crystal, symmetry, functional, result
RbS, P-62m, r2SCAN+rVV10, computed band gap 1.84 eV
monoclinic Li3AuO3, No. 12, HSE06 hybrid DFT, net moment 0.00 μB/atom
trigonal CsBiO3, No. 163, r2SCAN meta-GGA, density 6.37 g/cm³; energy above competing phases -42 meV/atom; cohesive energy 3.54 eV/atom
tetragonal Eu5Au11In4, No. 87, DFT (PBE), net moment 0.00 μB/atom